When ZnAs2 (P43212) is calculated with hybrid DFT (HSE06), the computed VBM–CBM gap is 1.75 eV. In the lab, ZnAs2 (P21/c) shows a band gap of 0.9 eV (298 K).